First-principles data

## defect chalcopyrite CdIn2Se4 (I-4)
GGA-PBE results
highest Gamma-point phonon wavenumber of the calculated cell: 201.3 1/cm

## Ge2BiSbTe4Se (Cm, #8)
SevenNet-0 (machine-learned potential) results
highest Gamma-point phonon wavenumber of the calculated cell: 155.7 1/cm

## Sc3B2AlN6 (Cm, #8)
MACE-MPA-0 (machine-learned potential) results
highest Gamma-point phonon wavenumber of the calculated cell: 1770 1/cm

## Pb2HfTiO6 (I4mm)
GGA-PBE results
highest Gamma-point phonon wavenumber of the calculated cell: 782.7 1/cm

## Li2MgC2O6 (R-3, #148)
GGA-PBE results
highest Gamma-point phonon wavenumber of the calculated cell: 1404 1/cm

## scheelite-type PbMoO4
r²SCAN results
highest Gamma-point phonon wavenumber of the calculated cell: 884.1 1/cm

## ZrSnGeSiO8 (Pm)
rigid-ion Morse (force field) results
highest Gamma-point phonon wavenumber of the calculated cell: 950.6 1/cm

## Co4Cu5Si3 (P-43m, #215)
MACE-MPA-0 (machine-learned potential) results
highest Gamma-point phonon wavenumber of the calculated cell: 289.3 1/cm
mixing energy relative to CoSi2 and CoCu2 in the Fm-3m structure: -62.30 meV atom⁻¹

## AlGa3P4 (P-43m)
GGA-PBE results
highest Gamma-point phonon wavenumber of the calculated cell: 416.3 1/cm
mixing energy relative to AlP and GaP in the F-43m structure: 1.635 meV atom⁻¹

## InGaN2 (P-4m2)
PET-MAD-S 1.6 (machine-learned potential) results
highest Gamma-point phonon wavenumber of the calculated cell: 626.3 1/cm
mixing energy relative to GaN and InN in the F-43m structure: 50.04 meV atom⁻¹

## Cd4Hg2Se5S (P3m1, #156)
GGA-PBEsol results
highest Gamma-point phonon wavenumber of the calculated cell: 269.5 1/cm
mixing energy relative to Cd2HgS3 and Cd2HgSe3 in the P3m1 structure: 0.307 meV atom⁻¹

## YGaO3 (R-3c, #167)
SevenNet-0 (machine-learned potential) results
highest Gamma-point phonon wavenumber of the calculated cell: 660.9 1/cm

## Sr2HfTiO6 (Fm-3m, #225)
GGA-PBEsol results
highest Gamma-point phonon wavenumber of the calculated cell: 855.1 1/cm

## ZrSe2 (P2_1/c, #14)
PET-MAD-S 1.6 (machine-learned potential) results
highest Gamma-point phonon wavenumber of the calculated cell: 254.1 1/cm

## Ca2ZrHfO6 (Fm-3m)
GGA-PBEsol results
highest Gamma-point phonon wavenumber of the calculated cell: 897.8 1/cm

## wurtzite AlN
GGA-PBE results
highest Gamma-point phonon wavenumber of the calculated cell: 715.0 1/cm

## Ca3AsSb (Pm-3m, #221)
WC results
highest Gamma-point phonon wavenumber of the calculated cell: 326.9 1/cm

## BaPbTi2O6 (I4mm, #107)
GGA-PBE results
highest Gamma-point phonon wavenumber of the calculated cell: 786.8 1/cm

## SiGeC2 (Cm, #8)
GGA-PBEsol results
highest Gamma-point phonon wavenumber of the calculated cell: 823.8 1/cm
mixing energy relative to SiC and GeC in the P63mc structure: 1.580 meV atom⁻¹

## ZnCd2F2Br4 (I4/mmm, #139)
GGA-PBEsol results
highest Gamma-point phonon wavenumber of the calculated cell: 481.5 1/cm

## Si2Ge3C3 (R3m, #160)
GGA-PBE results
highest Gamma-point phonon wavenumber of the calculated cell: 643.9 1/cm
mixing energy relative to Si5C3 and Ge5C3 in the P-43m structure: 36.78 meV atom⁻¹

## SrHF (F-43m)
GGA-PBE results
highest Gamma-point phonon wavenumber of the calculated cell: 905.8 1/cm

## InGaO3 (R32, #155)
GGA-PBE results
highest Gamma-point phonon wavenumber of the calculated cell: 598.0 1/cm

## Zn4S3O (P-43m, #215)
DFT-LDA results
highest Gamma-point phonon wavenumber of the calculated cell: 429.1 1/cm

## Ca2ZnBN3 (I4/mmm, #139)
MACE-MPA-0 (machine-learned potential) results
highest Gamma-point phonon wavenumber of the calculated cell: 1704 1/cm

## B2SbP (P-4m2, #115)
PBE+D4 results
highest Gamma-point phonon wavenumber of the calculated cell: 734.2 1/cm
mixing energy relative to BP and BSb in the F-43m structure: 141.8 meV atom⁻¹

## KBiS2 (R-3m, #166)
MACE-MPA-0 (machine-learned potential) results
highest Gamma-point phonon wavenumber of the calculated cell: 237.0 1/cm

## zinc-blende CdSe (F-43m)
PET-OMAD-S (machine-learned potential) results
highest Gamma-point phonon wavenumber of the calculated cell: 181.4 1/cm

## BaSrHfTiO6 (I-4, #82)
SevenNet-0 (machine-learned potential) results
highest Gamma-point phonon wavenumber of the calculated cell: 784.0 1/cm

## Ca12Si3GeO4 (Pmm2, #25)
SevenNet-0+D3(BJ) (machine-learned potential) results
highest Gamma-point phonon wavenumber of the calculated cell: 365.5 1/cm
mixing energy relative to Ca3SiO and Ca3GeO in the Imma structure: -1.145 meV atom⁻¹

## InAsSb2Se2Te4 (Imm2)
PET-OMAD-S (machine-learned potential) results
highest Gamma-point phonon wavenumber of the calculated cell: 155.7 1/cm

## MgIn2Sn (Cmmm, #65)
GGA-PBE results
highest Gamma-point phonon wavenumber of the calculated cell: 161.3 1/cm